DFT results

Crystal  System  Functional  Mean nearest-neighbour (NN) spacing [angstrom]  out-of-plane distance between the outermost atoms [angstrom]  Average S-site bond length (3 nearest neighbors) [angstrom]
SnCdS$_2$  2D sheet, on the lattice of SnCdSe2  r²SCAN  2.508  3.007  2.564